Computed values

Within r2SCAN+U, Pb₃FeF₉·H₂O (P1̄) is found to have a B/G ratio of 2.47, a longitudinal sound velocity of 3.45 km s⁻¹, a shear sound velocity of 1.77 km s⁻¹, a Debye-averaged speed of sound of 1.98 km s⁻¹, a TD of 248 K and a theoretical minimum κL of 0.69 W/mK.

ordered CaHf₀.₅Ti₀.₅P₂ (P2/m) was studied in r2SCAN meta-GGA (remark: metallic, and in good metals electrons carry most of the heat), where its B/G ratio equals 1.50, its longitudinal sound velocity equals 6.11 km s⁻¹, its shear sound velocity equals 3.63 km s⁻¹, its Debye-averaged speed of sound equals 4.02 km s⁻¹, its TD equals 440 K and its theoretical minimum κL equals 1.0 W/mK.

Within r2SCAN meta-GGA, Sc4CoRu2In (R-3m) (remark: metallic, and in good metals electrons carry most of the heat) is found to have a B/G ratio of 2.71, a longitudinal sound velocity of 5.11 km s⁻¹, a shear sound velocity of 2.54 km s⁻¹, a Debye-averaged speed of sound of 2.85 km s⁻¹, a TD of 327 K and a theoretical minimum κL of 0.84 W/mK.

Within r2SCAN meta-GGA, Ba₃Ca₄Sn₄ (Immm) is found to have a B/G ratio of 1.45, a longitudinal sound velocity of 3.70 km s⁻¹, a shear sound velocity of 2.22 km s⁻¹, a Debye-averaged speed of sound of 2.45 km s⁻¹, a TD of 220 K and a theoretical minimum κL of 0.41 W/mK.

Y₂Zn₂Ga (C2/m) was studied in r2SCAN meta-GGA (remark: metallic, and in good metals electrons carry most of the heat), where its B/G ratio equals 1.79, its longitudinal sound velocity equals 4.63 km s⁻¹, its shear sound velocity equals 2.62 km s⁻¹, its Debye-averaged speed of sound equals 2.92 km s⁻¹, its TD equals 313 K and its theoretical minimum κL equals 0.71 W/mK.

Within r2SCAN meta-GGA, Mn3Te4 (C2/m) (remark: metallic, and in good metals electrons carry most of the heat) is found to have a B/G ratio of 2.84, a longitudinal sound velocity of 3.34 km s⁻¹, a shear sound velocity of 1.64 km s⁻¹, a Debye-averaged speed of sound of 1.84 km s⁻¹, a TD of 184 K and a theoretical minimum κL of 0.42 W/mK.

Rh₃AuAl₄ (P4/mmm) was studied in r2SCAN meta-GGA (remark: metallic, and in good metals electrons carry most of the heat), where its B/G ratio equals 2.29, its longitudinal sound velocity equals 5.73 km s⁻¹, its shear sound velocity equals 3.01 km s⁻¹, its Debye-averaged speed of sound equals 3.37 km s⁻¹, its TD equals 417 K and its theoretical minimum κL equals 1.1 W/mK.

Within r2SCAN meta-GGA, GdMn₁₂ (Imm2) (remark: metallic, and in good metals electrons carry most of the heat) is found to have a B/G ratio of 1.10, a longitudinal sound velocity of 4.74 km s⁻¹, a shear sound velocity of 3.04 km s⁻¹, a Debye-averaged speed of sound of 3.34 km s⁻¹, a TD of 394 K and a theoretical minimum κL of 0.95 W/mK.

Within r2SCAN meta-GGA, CoMnCr2Se6 (R3) (remark: metallic, and in good metals electrons carry most of the heat) is found to have a B/G ratio of 2.23, a longitudinal sound velocity of 4.71 km s⁻¹, a shear sound velocity of 2.49 km s⁻¹, a Debye-averaged speed of sound of 2.79 km s⁻¹, a TD of 309 K and a theoretical minimum κL of 0.75 W/mK.

Within r2SCAN meta-GGA, RuGe (Pnma) (remark: metallic, and in good metals electrons carry most of the heat) is found to have a B/G ratio of 2.31, a longitudinal sound velocity of 5.68 km s⁻¹, a shear sound velocity of 2.98 km s⁻¹, a Debye-averaged speed of sound of 3.33 km s⁻¹, a TD of 405 K and a theoretical minimum κL of 1.1 W/mK.

Within r2SCAN meta-GGA, Ba₂CuIn₃ (Cm) (remark: metallic, and in good metals electrons carry most of the heat) is found to have a B/G ratio of 2.17, a longitudinal sound velocity of 2.92 km s⁻¹, a shear sound velocity of 1.56 km s⁻¹, a Debye-averaged speed of sound of 1.74 km s⁻¹, a TD of 166 K and a theoretical minimum κL of 0.35 W/mK.

Within r2SCAN meta-GGA, TbMn₆Sn₆ (P6/mmm) (remark: metallic, and in good metals electrons carry most of the heat) is found to have a B/G ratio of 1.23, a longitudinal sound velocity of 3.99 km s⁻¹, a shear sound velocity of 2.49 km s⁻¹, a Debye-averaged speed of sound of 2.74 km s⁻¹, a TD of 303 K and a theoretical minimum κL of 0.68 W/mK.

Within r2SCAN+rVV10, Sr₂Ca₂As₂O (I4/mmm) is found to have a B/G ratio of 1.34, a longitudinal sound velocity of 5.35 km s⁻¹, a shear sound velocity of 3.27 km s⁻¹, a Debye-averaged speed of sound of 3.61 km s⁻¹, a TD of 371 K and a theoretical minimum κL of 0.79 W/mK.

Y₄Ir₂Zn (R3̄m) was studied in r2SCAN meta-GGA (remark: metallic, and in good metals electrons carry most of the heat), where its B/G ratio equals 3.18, its longitudinal sound velocity equals 4.01 km s⁻¹, its shear sound velocity equals 1.89 km s⁻¹, its Debye-averaged speed of sound equals 2.12 km s⁻¹, its TD equals 222 K and its theoretical minimum κL equals 0.54 W/mK.

Ba₄Bi₂P (C2/m) was studied in r2SCAN+rVV10, where its B/G ratio equals 1.62, its longitudinal sound velocity equals 2.89 km s⁻¹, its shear sound velocity equals 1.68 km s⁻¹, its Debye-averaged speed of sound equals 1.87 km s⁻¹, its TD equals 162 K and its theoretical minimum κL equals 0.30 W/mK.

YPd₅S (P4/mmm) was studied in r2SCAN meta-GGA (remark: metallic, and in good metals electrons carry most of the heat), where its B/G ratio equals 3.58, its longitudinal sound velocity equals 4.52 km s⁻¹, its shear sound velocity equals 2.04 km s⁻¹, its Debye-averaged speed of sound equals 2.30 km s⁻¹, its TD equals 269 K and its theoretical minimum κL equals 0.74 W/mK.